Simulation summary

Task: estimate the DFT-r2SCAN result for cubic C1 Ir4 (Pm-3m).
Answer: DOS at the Fermi level 1.177 states/eV per atom

Measurements on SrRuO3 (perovskite, Pnma) at ambient pressure find an ordered moment of 1.4 μB (for Ru, neutron diffraction).
Task: estimate the DFT (LDA) result for orthorhombic monostrontium ruthenate (Imma) (at 5 GPa).
Answer: DOS at the Fermi level 0.690 states/eV per atom, spin polarisation near the Fermi level 5.33 % and largest on-site spin moment 0.680 μB